DFT results

HfTi2Te6, neutral Ti vacancy in a sheet, 36-atom cell
functional: DFT-r2SCAN
work function φ: 5.48 eV

Pt2RhZn(100) surface [I4/mmm, tetragonal], slab thickness = 5.8 Å
functional: WC
work function φ: 5.16 eV

Al3Ir(010) surface [Pnma, orthorhombic], slab thickness = 11.5 Å
functional: DFT-PBEsol
work function φ: 3.74 eV

HfMgZn(100) surface [P4/nmm, tetragonal], slab thickness = 9.6 Å
functional: DFT-PBEsol
work function φ: 3.64 eV